| Crystal | Case | Functional | Remark | Areal density of contacts from the film's N to the electrode's Ti [per nm²] | Shortest length of contacts from the film's N to the electrode's Ti [Å] | Mean length of contacts from the film's N to the electrode's Ti [Å] |
|---|---|---|---|---|---|---|
| shorted metal-insulator-metal capacitor with TiN(110) electrodes and a wurtzite AlN(0001) dielectric | 8 cation planes thick, rock-salt TiN strained to fit the film, abrupt single-domain model, at the interface that the polarization points toward | r²SCAN+rVV10 | not checked against measurements; the electrode is strained by up to 6.0% | 3.6 | 2.59 | 2.63 |